First-principles data

crystal  space group  method  magnetic moment [Bohr magnetons per atom]
monoclinic Li2PdCrO4  C2/m  PBE+U  0.12